dissociation step *RhCl(PF3)2 → *RhCl(PF3) + *PF3 on Zn/Rh(111) with 15.9 Zn atoms per nm² already on the surface, supercell area of 1.57 nm² | r²SCAN+rVV10//rev-vdW-DF2 (remark: the same calculation in rev-vdW-DF2 missed its lab check on clean surfaces' barriers; it may split as it lands; no saddle was found on the path; the slab's lower magnetic state isn't used) | top of the proposed energy profile, referenced to the adsorbed reactant 1.53 eV
boundary diffusion of Ge in hcp Ru along the (10-11)[1-210] symmetric tilt boundary | DFT (PBEsol) (remark: the same calculation in r2SCAN missed its lab check) | migration barrier of the Ge_Ru–V_Ru complex in the [1-210] direction 2.08 eV | migration barrier of the Ge_Ru–V_Ru complex in the [10-1-2] direction 2.77 eV
monoclinic HfO2(-111) bearing 2.3 terminal OH and 2.3 bridging OH per nm² (hydroxylated), reaction O-H* + SiH(NMe2)3 → O-SiH(NMe2)2* + HNMe2 (first ligand exchange), cell area 1.31 nm² | RPBE//r²SCAN+rVV10 (remark: r2SCAN+rVV10 missed its lab check on barriers; a higher saddle may lie on the way; other bonds change too; the by-product is still bonded) | Eb,rev (largest rise from a minimum to a transition state) 0.17 eV
non-crystalline Ga-Zn oxide of metal composition Ga:Zn = 1:2, Ga atom (bonded to 4 O at 1.81 to 1.88 Å) (the lower in coupling of 2 such), quenched, defect-free, sample ID 3 | r2SCAN meta-GGA (remark: such values missed their lab check; a learned potential made the glass) | nuclear quadrupole coupling constant C_Q of ⁷¹Ga -11.4 MHz | ηQ 0.68
first intermediate in the aqueous cleavage of the Si-C bond of SiF3-CH2NH2 (a cluster model of a low-k film, as made or after a plasma) by HF, 3 further explicit waters, etchant at 1 mol/L, associative path; at this point: adduct | ωB97M-V/SMD//B3LYP-D4 | Wiberg bond order (WBO) of the silicon–carbon bond to the leaving group 0.70 | IAO-derived charge of the silicon center 1.93 e | partial charge on the leaving carbon from intrinsic atomic orbital analysis -0.60 e | bond order (Wiberg) of the new Si–O linkage 0.69
In-Ga-Zn oxide (amorphous, 2:2:1 metal atomic ratio), O atom (neighbours Ga at 1.86 Å (which has 4 O), Ga at 1.90 Å (5 O), In at 2.14 Å (6 O)), pristine structure from quench run 6, 1 eV line broadening, absolute energy scale set by the measured peak of ZnO | LAK with a full core hole on r²SCAN geometries (remark: not checked against measurements; a learned potential made the glass) | oxygen K-edge photoabsorption cross section at peak 1 of 3 1.06 Mb | peak absorption cross section at the oxygen K edge (2nd peak out of 3) 0.82 Mb | O K-edge absorption cross section at the 3rd of 3 peaks 0.39 Mb
zinc blende AlN with In on 16.7% of the cation sites and Y on 16.7% of the cation sites, stress-free, one quasi-random Al32In8Y8N48 cell | HSE06 on r²SCAN+rVV10 geometries (remark: not checked against measurements) | ΔE relative to wurtzite 52.9 meV per formula unit
hafnium zirconium oxide HfZrO4 (space group Pc), Sc dopant on a Hf site paired with a F dopant on an O site (Sc_Hf–F_O), atomically ordered alloy, global-minimum geometry for each charge state q | DD-r²SCAN (remark: not checked against measurements) | E(0/-1) - E_VBM 5.90 eV | pressure coefficient of the energy separation from the VBM up to the (0/-1) level 19 meV/GPa | linear pressure coefficient of E_CBM − ε(0/-1) -5 meV/GPa
regular Si-Si bond with added H and OH near the interface of SiO2 on Si(001) (model 3), in the silicon, 1.6 Å away from interface 1 | r2SCAN meta-GGA (remark: one site in one model; a metastable level in HSE06; a lower structure may be missing; its rebonding leaves an atom further out short of a bond; its depth differs with its charge; the same calculation in HSE06 missed its lab check) | (+2/+1) charge transition level above the Si VBM 0.08 eV
one In atom on defect-free freestanding single-layer 1H-WSe2 | r²SCAN+rVV10 (remark: not checked against measurements) | Eb for penetration through the sheet, from the most stable site 5.46 eV
O vacancy near the SiO2/4H-SiC interface on the polar basal-plane faces, 5.2 Å into the amorphous SiO2 from interface 1, the Si face, (0001), of 4H-SiC against SiO2, total charge 0, reaction: Si-Si + NH3 → Si-NH2 + H-Si | r²SCAN+rVV10 (remark: one path at one site in one model; an end point may not be fully relaxed; the path dips below its start; the reactants have a lower arrangement; not checked against measurements) | formation energy of the initial state from the neutral site and gas-phase NH3 -0.15 eV
reaction Ru(acac)3* + H* → Ru(acac)2* + Hacac* on Al/Ru-terminated RuAl(110), Hacac: acetylacetone (enol), acac: acetylacetonate | harmonic transition-state theory on r²SCAN+rVV10//rev-vdW-DF2 (remark: the same calculation in rev-vdW-DF2 missed its lab check on barriers; the energy of spin polarization is rev-vdW-DF2's; the path may rise further; the barrier may be far too high, as the path may not begin at the reactant's lowest pose; only an estimate, as no saddle converged; the slab's lower magnetic state isn't used) | common logarithm of the rate constant of the forward reaction in s⁻¹ per site, at 200 °C and unit coverages -12.7 | common logarithm of the rate constant of the forward reaction in s⁻¹ per site, at 300 °C and unit coverages -8.4 | common logarithm of the rate constant of the forward reaction in s⁻¹ per site, at 400 °C and unit coverages -5.4 | log₁₀(k_−1/s⁻¹), reverse step, per site with θ = 1 for each reacting adsorbate, T = 300 °C -7.8